{"compound": "La2Pt4Zn3Ga", "space_group": "#115", "method": "DFT-r2SCAN", "average net Bader charge per La atom [e]": 1.69, "average net Bader charge per Pt atom [e]": -1.19, "average net Bader charge per Zn atom [e]": 0.31, "average net Bader charge per Ga atom [e]": 0.43}
{"compound": "Ba2RhPd3Sb4", "space_group": "#115", "method": "DFT-r2SCAN", "average net Bader charge per Ba atom [e]": 1.30, "average net Bader charge per Rh atom [e]": -0.59, "average net Bader charge per Pd atom [e]": -0.62, "average net Bader charge per Sb atom [e]": -0.04}